- Ga₃Ir(NO₂)₄(NO₃)₁₆ (P1): r2SCAN+rVV10 (remark: the magnetic order is undecided) largest atom-resolved magnetic moment 1.00 μ_B, J_s 0.02 T, ferromagnetic stabilization energy relative to the lowest competing magnetic order 0.0 meV per magnetic atom